First-principles data

Crystal & Space group & Case & Method & Remark & Result \\
\hline
ZnTe (001)–ZrC interface & - & - & r2SCAN with HSE06 band edges & this method failed a lab check: a barrier's change between two contacts on one III–V crystal; this method failed a lab check: a barrier's change between two nitrides or other such compounds on Si or Ge & electron barrier 0.636 eV; hole barrier 1.32 eV \\
orthorhombic Zn$_{2}$SnO$_{4}$ (101) [spinel (111)] grown on hexagonal AlN (0001)A & - & - & r2SCAN+rVV10 with HSE06 band edges & - & valence offset (film less substrate) -1.19 eV; conduction offset (film less substrate) -4.01 eV \\
monolayer ZrNCl on Al(111) & - & - & r2SCAN+rVV10 & - & unrelaxed work of separation 0.283 J/m²; spacing 3.53 Å; work function of the contact 4.17 eV; change of vacuum level on adding the sheet 0.576 eV \\
SiGe (110)–Lu interface & - & - & DFT-r2SCAN & - & interface energy -2.49 J/m² \\
Fm-3m MgO(100) on P4/nmm LaOBr(001) & - & - & r2SCAN+rVV10 & - & work of separation 0.288 J/m²; shortest distance across 3.06 Å; interface dipole 0.208 eV \\
ZnAl2O4 spinel & Fd-3m & - & DFT-HSE06 & - & calculated least direct gap 5.99 eV \\
NaNbO3/NaSbO3 on NdGaO3(001) & - & - & a dielectric-dependent hybrid + SOC & - & hole barrier from the first layer into the second 0.665 eV; calculated first layer's gap 3.54 eV; calculated second layer's gap 3.60 eV \\
tetragonal HfRuRh$_{2}$In$_{2}$ & P4mm, no. 99 & - & DFT-r2SCAN & - & formation energy -0.64 eV/atom \\
junction between MgSe and In$_{0.625}$Al$_{0.375}$P, pseudomorphic on In$_{0.3125}$Ga$_{0.6875}$As(110) & - & - & HSE06 + SOC & - & hole barrier from the first layer into the second -1.22 eV; calculated first layer's gap 3.50 eV; calculated second layer's gap 2.10 eV \\
film of tetragonal YSi$_{2}$ (001) on orthorhombic SrHfO$_{3}$ (010) & - & - & r2SCAN+rVV10 with HSE06 band edges & this method failed a lab check: a barrier's change between two metals on one substrate & electron barrier 2.15 eV; hole barrier 3.59 eV \\
film of cubic KMgF$_{3}$ (100) on orthorhombic BaZnOS (010) & - & - & r2SCAN+rVV10 & - & work of separation 0.469 J/m²; shortest distance across 2.59 Å; interface dipole -0.191 eV \\
film of bcc W (110) on trigonal SiO$_{2}$ (10$\bar{1}$0) & - & - & r2SCAN+rVV10 & - & shortest distance across 2.08 Å \\
film of cubic SrO (100) on cubic LiCl (100) & - & - & r2SCAN+rVV10 & - & work of separation 0.719 J/m²; shortest distance across 2.35 Å; interface dipole -2.68 eV \\
tetragonal Ba$_{3}$SiO$_{5}$ (112) grown on cuprite Cu$_{2}$O (110) & - & - & r2SCAN+rVV10 with HSE06 band edges & - & valence offset (film less substrate) -0.726 eV; conduction offset (film less substrate) 2.26 eV \\
junction between In$_{0.5}$Al$_{0.5}$As and In$_{0.6875}$Ga$_{0.3125}$As$_{0.1875}$Sb$_{0.8125}$, pseudomorphic on InAs(110) & - & - & HSE06 + SOC & - & electron barrier from the first layer into the second 0.223 eV; hole barrier from the first layer into the second -0.838 eV; calculated first layer's gap 0.816 eV \\
junction between Al$_{0.1875}$Ga$_{0.8125}$As and In$_{0.125}$Ga$_{0.875}$As$_{0.6875}$Sb$_{0.3125}$, pseudomorphic on GaAs(001) & - & - & HSE06 + SOC & - & electron barrier from the first layer into the second -0.158 eV; hole barrier from the first layer into the second -0.631 eV; calculated first layer's gap 1.53 eV; calculated second layer's gap 0.745 eV \\
tetragonal MgF$_{2}$ (110) grown on orthorhombic YF$_{3}$ (010) & - & - & r2SCAN+rVV10 with HSE06 band edges & - & valence offset (film less substrate) 0.118 eV; conduction offset (film less substrate) -0.565 eV \\
hexagonal tellurium(VI) oxide (TeO$_{3}$) & P6$_{3}$22, no. 182 & - & DFT-HSE06 & or more & least vertical distance from the electrons' band to the next, near its edge, in HSE06 3 eV; least vertical distance from the electrons' band to the next, near its edge, in HSE06, up to 5 eV 5.00 eV \\
Be2RuNi2Tm & Cmmm & (001) facet, non-spin-polarized & DFT (LDA) & - & surface energy 2.58 J/m2 \\
orthorhombic Ca$_{2}$SnO$_{4}$ (101) grown on rhombohedral BaTiO$_{3}$ (11$\bar{2}$0) & - & - & r2SCAN+rVV10 with HSE06 band edges & - & valence offset (film less substrate) -0.632 eV; conduction offset (film less substrate) 0.177 eV \\
triclinic NbW$_{9}$ & P$\bar{1}$, no. 2 & (1$\bar{1}$2) surface plane & DFT-r2SCAN & - & surface energy 3.44 J/m2 \\
Fm-3m KCl(100) on Fm-3m MgO(100) & - & - & r2SCAN+rVV10 & - & work of separation 0.283 J/m²; shortest distance across 2.93 Å; interface dipole -0.574 eV \\
film of orthorhombic MoO$_{3}$ (100) on hexagonal InN (11$\bar{2}$0), coincidence cell 2 & - & - & r2SCAN+rVV10 & - & work of separation 0.406 J/m²; shortest distance across 2.26 Å; interface dipole 1.25 eV \\
film of hexagonal NbN (10$\bar{1}$0) on monoclinic SrAl$_{4}$O$_{7}$ (100) & - & - & r2SCAN+rVV10 & this method failed a lab check: work of separation & work of separation 0.811 J/m² \\
Ti3Ta5C4 & P21 & - & DFT-r2SCAN & - & work of adhesion to sapphire(0001) by r2SCAN 2.59 J/m²; wetting ratio with sapphire(0001) by r2SCAN 0.38 \\
rhombohedral Na$_{3}$CuTa$_{4}$O$_{12}$ & R3, no. 146 & - & DFT-r2SCAN & - & density 7.53 g/cm³; energy above competing phases 45 meV/atom; cohesive energy 6.37 eV/atom \\
film of tetragonal Ti$_{2}$N (210) on hexagonal AlN (0001)A, coincidence cell 2 & - & - & r2SCAN+rVV10 & this method failed a lab check: work of separation & work of separation 3.93 J/m² \\
trigonal Ca$_{4}$SnSb$_{3}$ & P3m1, no. 156 & - & DFT-r2SCAN & - & formation energy -0.96 eV/atom \\
Fm-3m Cu(111) on P4/nmm BaHCl(001) & - & - & r2SCAN+rVV10 & - & shortest distance across 2.49 Å; interface dipole 0.969 eV \\
Ge0.875Sn0.125/Si0.875Sn0.125 on Si0.875Sn0.125(001) & - & - & HSE06 + SOC & - & electron barrier from the first layer into the second -0.300 eV; hole barrier from the first layer into the second 0.808 eV; calculated second layer's gap 0.829 eV \\
film of cubic SrF$_{2}$ (111) on hexagonal CaAgAs (10$\bar{1}$0) & - & - & r2SCAN+rVV10 & - & work of separation 0.871 J/m²; shortest distance across 2.19 Å; interface dipole -0.555 eV \\
film of trigonal Ag$_{2}$F (01$\bar{1}$1) on monoclinic ZrS$_{3}$ (001) & - & - & r2SCAN+rVV10 with HSE06 band edges & this method failed a lab check: a barrier's change between two metals on one substrate & electron barrier 0.115 eV; hole barrier 1.85 eV \\